DFT results

KRhSe2(10-10) slab [P-3m1], 6.6-Å-thick slab; r2SCAN; calculated band gap 0.40 eV
V2Al3, (100) film, about 9 Å thick ({310} on the underlying cubic axes); HSE06; calculated band gap 0.00 eV
Rb2NaAs [P63/mmc]; OFR2; calculated band gap 0.25 eV
TiNbVIr [F-43m]; r2SCAN+SOC; calculated band gap 0.00 eV
BaCuGa2(001) slab [Cmcm], 10.6-Å-thick slab; PBEsol; calculated band gap 0.00 eV
CdHgZn2Te4 [Cm]; r2SCAN+D3(BJ)-ATM; calculated band gap 0.88 eV
TiZrTaSe6 [R3], sheet, 2 layers; HSE06+D3(BJ); calculated band gap 0.00 eV
TaRuO4 [I41md]; PBEsol+DMFT; calculated band gap 0.00 eV
Cs2Sr4BiSbO10 [C2/m]; evGW0@r2SCAN; calculated band gap 3.77 eV
HfLi4Hg [C2/m]; HISS; calculated band gap 0.00 eV
GaGe2Bi(110) slab [I-42d], 8.5-Å-thick slab; r2SCAN; calculated band gap 0.00 eV
In3Te(11-20) slab [R-3m], 8.2-Å-thick slab; HSE03+SOC; calculated band gap 0.00 eV
Cu5Al2Si [I4/mmm], (100) surface, 9.4 Å film; PBEsol; calculated band gap 0.00 eV
MgCd2Te3 [Cc], (010) surface, 20.6 Å film; rMS-RPBEl; calculated band gap 1.79 eV
SnSi3C2Ge2 [Fmm2]; HSE06; calculated band gap 0.00 eV
ZrPtNi4 [F-43m]; PBEsol+DMFT; calculated band gap 0.00 eV